DFT results

r2SCAN+rVV10 run on amorphous SiO2 with 4.1 OH/nm², band of the C-C stretch of CH3 bonded to C (mixed with the N-C stretch of CH2 bonded to C and N; the lower in wavenumber of 2 such; one mode per cell) at the reacting site before the step (O)2Hf(NEtMe)2* + H2O → (O)2Hf(NEtMe)(OH)* + HNEtMe (earlier: Hf(NEtMe)4 binds at O-H and loses NEtMe as HNEtMe, then the grafted group loses NEtMe as HNEtMe to another O-H), 1.5 nm² cell (remark: not checked against measurements; one small patch, and a learned potential made the glass) finished: infrared intensity I⊥ (per cell, field perpendicular to the surface plane) = 0.7 km/mol